1. InPbSb (P63mc), +3% biaxial strain in the (0001) plane, other dimensions held: PET-OMAD-S (machine-learned potential) strain energy 11.71 meV/atom, mean in-plane stress σ_∥ (positive = tensile) 1.924 GPa
2. tetragonal AgMoZr2 (P4/mmm, tetragonal): PBEsol volume per atom 18.7 Å³/atom